DFT results

Calculations on BiLuTe<sub>3</sub> (space group R3m, No. 160) with hybrid DFT (HSE06) yield a theoretical minimum direct band gap of 1.46 eV.